| formula | space group | case | theory | result |
|---|---|---|---|---|
| rhombohedral MgSc2Au4In | R-3m, No. 166 | neutral indium-on-gold antisite (next to 6 Au, 1 In, 3 Mg and 4 Sc), supercell of 32 atoms | GGA-PBEsol | density of states within about 0.4 eV of the Fermi level 0.450 states/eV per atom |
| tetragonal MgPt6Bi | P4/mmm, No. 123 | neutral vacant bismuth site, supercell of 32 atoms | HISS | density of states within about 0.4 eV of the Fermi level 0.525 states/eV per atom |
| CsCl-type LaAg | Pm-3m | - | r²SCAN | density of states within about 0.4 eV of the Fermi level 0.983 states/eV per atom |
| monoclinic TiSn3S4Te4 | C2, No. 5 | - | HISS | density of states within about 0.4 eV of the Fermi level 0.220 states/eV per atom |
| rhombohedral ordered Hf1.5Zr0.5C | R-3m, No. 166 | vanadium atom occupying a hafnium lattice site, 1 out of 12 | BEEF-vdW | density of states within about 0.4 eV of the Fermi level 0.570 states/eV per atom |
| tetragonal BaIr2BP | I4mm, No. 107 | - | HSE | density of states within about 0.4 eV of the Fermi level 0.195 states/eV per atom |
| MgYAu2 | Fm-3m | In substituting for Au, 1 in 16 | r²SCAN | density of states within about 0.4 eV of the Fermi level 0.486 states/eV per atom |
| Sn3Ge5 | Cm | neutral Sn vacancy (site 3 of 3), 32-atom cell | HSE | density of states within about 0.4 eV of the Fermi level 0.129 states/eV per atom |
| hexagonal SrPdSb | P63/mmc, No. 194 | gold atom occupying a palladium lattice site, 1 out of 12 | GGA-PBEsol | density of states within about 0.4 eV of the Fermi level 0.559 states/eV per atom |
| tetragonal LaCuPdSb2 | P4/nmm, No. 129 | neutral boron interstitial, supercell of 40 atoms | GGA-PBEsol | density of states within about 0.4 eV of the Fermi level 0.360 states/eV per atom |
| tetragonal CaLa2SbN | P4/mmm, No. 123 | neutral oxygen interstitial, supercell of 30 atoms | HSE | density of states within about 0.4 eV of the Fermi level 0.491 states/eV per atom |
| tetragonal BaTi4O6 | P4/mmm, No. 123 | neutral vacant oxygen site (6-fold site), supercell of 33 atoms | HSE | density of states within about 0.4 eV of the Fermi level 0.320 states/eV per atom |
| orthorhombic BaMgAg | Pnma, No. 62 | lithium atom occupying a magnesium lattice site, 1 out of 8 | WC | density of states within about 0.4 eV of the Fermi level 0.675 states/eV per atom |
| Sr2Ru2O7 | I41/amd | N substituting for O (next to 4 Sr), 1 in 28 | GGA-PBEsol | density of states within about 0.4 eV of the Fermi level 0.690 states/eV per atom; spin polarisation near the Fermi level -10.50 %; largest spin moment on one atom 1.292 μB |
| A15 Mo3Si | Pm-3n, No. 223 | chromium atom occupying a silicon lattice site, 1 out of 8 | r²SCAN | density of states within about 0.4 eV of the Fermi level 0.508 states/eV per atom; spin polarisation near the Fermi level 6.24 %; net spin moment of the cell 3.187 μB; largest spin moment on one atom 2.731 μB |
| hexagonal SrCaPt8B2 | P6/mmm, No. 191 | - | GGA-PBEsol | density of states within about 0.4 eV of the Fermi level 0.503 states/eV per atom |